Computed values

Crystal & Symmetry & Theory & Calculated smallest valence-to-conduction band separation at the same k-point [eV] & Calculated band gap in the presence of spin-orbit coupling [eV] \\
\hline
O$_{7}$P$_{2}$Re & P2$_{1}$ & DFT (r2SCAN) & 2.13 & 1.85 \\